Computed values

- a-As50Sb14Se36: r²SCAN+rVV10 (remark: a learned potential made the glass; this method failed its lab check; its conductivities tend to be low) kAF (T = 300 K) 0.145 W/mK, thermal diffusivity κ/(ρc) at 300 K 0.105 mm²/s
- amorphous Ga13In8Se79: r²SCAN+rVV10 (remark: a learned potential made the glass; this method failed its lab check; its conductivities tend to be low) kAF (T = 300 K) 0.154 W/mK, thermal diffusivity κ/(ρc) at 300 K 0.112 mm²/s
- a-Hf0.1Te0.9O2: r²SCAN+rVV10 (remark: a learned potential made the glass; this method failed its lab check; its conductivities tend to be low) kAF (T = 300 K) 0.489 W/mK, thermal diffusivity κ/(ρc) at 300 K 0.235 mm²/s
- a-Zr0.43Ta0.34Hf0.23O2.17: r²SCAN+rVV10 (remark: a learned potential made the glass; this method failed its lab check; its conductivities tend to be low) kAF (T = 300 K) 0.831 W/mK, thermal diffusivity κ/(ρc) at 300 K 0.345 mm²/s
- a-Sn0.58Zn0.23In0.19O1.675: r²SCAN+rVV10 (remark: a learned potential made the glass; this method failed its lab check; its conductivities tend to be low) kAF (T = 300 K) 0.789 W/mK, thermal diffusivity κ/(ρc) at 300 K 0.316 mm²/s
- a-Ga11Ge19Se12Te58: r²SCAN+rVV10 (remark: a learned potential made the glass; this method failed its lab check; its conductivities tend to be low) kAF (T = 300 K) 0.131 W/mK, thermal diffusivity κ/(ρc) at 300 K 0.108 mm²/s
- amorphous Si54Al33Ca13 oxide: r²SCAN+rVV10 (remark: a learned potential made the glass; the cells have voids; this method failed its lab check; its conductivities tend to be low) kAF (T = 300 K) 0.910 W/mK, thermal diffusivity κ/(ρc) at 300 K 0.484 mm²/s
- a-In0.69Sn0.19W0.07Mg0.05O1.675: r²SCAN+rVV10 (remark: a learned potential made the glass; this method failed its lab check; its conductivities tend to be low) kAF (T = 300 K) 0.733 W/mK, thermal diffusivity κ/(ρc) at 300 K 0.304 mm²/s